First-principles data

| Formula | Space group | Method | Result |
|---|---|---|---|
| Al2Sn2O5 | P21/c | r²SCAN+rVV10 | density 5.28 g/cm³; energy above competing phases 52 meV/atom; cohesive energy 5.66 eV/atom |
| GeMg4O8Si | F-43m, no. 216 | r2SCAN | density 3.99 g/cm³; energy above competing phases 32 meV/atom; cohesive energy 5.51 eV/atom |
| Hg6Ti2VS6 | R-3 | r2SCAN | density 7.52 g/cm³; cohesive energy 3.10 eV/atom; states at Fermi level 0.42 per eV per atom |
| C2NbV | R-3m, no. 166 | r2SCAN | density 6.89 g/cm³; energy above competing phases 86 meV/atom; cohesive energy 7.11 eV/atom; states at Fermi level 0.40 per eV per atom |
| NbP2Se7 | Pbam | r²SCAN+rVV10 | density 4.63 g/cm³; energy above competing phases 0 meV/atom; cohesive energy 3.64 eV/atom |
| Fe5Pd | Cmmm | r2SCAN | density 8.55 g/cm³; energy above competing phases 24 meV/atom; cohesive energy 4.59 eV/atom; states at Fermi level 0.54 per eV per atom |
| NiPd2O3 | Pnma | r²SCAN+U | density 7.54 g/cm³; energy above competing phases 35 meV/atom |
| Co9Ni3ScSn9Zr8 | P31m, no. 157 | r2SCAN | density 8.03 g/cm³; cohesive energy 5.02 eV/atom; states at Fermi level 0.481 per eV per atom |
| Sn6Ge | P21 | r2SCAN | density 5.58 g/cm³; energy above competing phases 32 meV/atom; cohesive energy 3.32 eV/atom; states at Fermi level 0.01 per eV per atom |
| As2Sb4Te3 | R-3m, no. 166 | r²SCAN+D4 | density 6.21 g/cm³; states at Fermi level 0.081 per eV per atom |
| Cs2Mg3Te4 | Ibam, no. 72 | r²SCAN+rVV10 | density 4.19 g/cm³; energy above competing phases -55 meV/atom; cohesive energy 3.12 eV/atom |
| In2Se5Te | P1, no. 1 | r²SCAN+rVV10 | density 5.47 g/cm³; energy above competing phases 29 meV/atom; cohesive energy 3.06 eV/atom |
| Mg2CON2 | C2/c | r²SCAN+rVV10 | density 2.55 g/cm³; energy above competing phases 324 meV/atom; cohesive energy 5.18 eV/atom |
| IrLi2Se5Te | P21/c, no. 14 | HSE06 | density 6.23 g/cm³ |
| PbSr | Cmcm, no. 63 | r2SCAN | density 6.70 g/cm³; energy above competing phases -73 meV/atom; cohesive energy 3.03 eV/atom; states at Fermi level 0.34 per eV per atom |
| Bi2TeSe6 | R-3m | r²SCAN+rVV10 | density 6.53 g/cm³; energy above competing phases 113 meV/atom; cohesive energy 2.78 eV/atom |